Simulation summary

We ran r2SCAN+rVV10 on Mo2SSeTe2 (P3m1) (-2% equibiaxial strain in (0001)) and found that its out-of-plane strain normal to (0001) is 0.976 %.
When InGaSb2 (P3m1) (-1% biaxial strain in the (0001) plane) is calculated with DFT (PBE), the out-of-plane strain normal to (0001) is 0.462 %.
We ran DFT (PBEsol) on TiMoAlC (P-3m1) (+3% biaxial strain in the (0001) plane) and found that its out-of-plane strain normal to (0001) is -1.954 %.
When LiI (P63mc) (-0.75% biaxial strain in the (0001) plane) is calculated with DFT (PBEsol), the out-of-plane strain normal to (0001) is 0.769 %.
We ran DFT (PBE) on Al<sub>3</sub>NP<sub>2</sub> (P3m1) (+3% (0001) biaxial strain) and found that its out-of-plane strain normal to (0001) is -1.387 %.
When Cd2SSe (P3m1) (-3.6% biaxial strain in the (0001) plane) is calculated with DFT (PBE), the out-of-plane strain normal to (0001) is 3.079 %.
We ran PBE+D3(BJ) on CdI2-type HfSe<sub>2</sub> (+1.5% (0001) biaxial strain) and found that its out-of-plane strain normal to (0001) is -0.597 %.
We ran PBE+D3(BJ) on Bi2Te2Se (R-3m) (-3% biaxial strain in the (0001) plane) and found that its out-of-plane strain normal to (0001) is 3.355 %.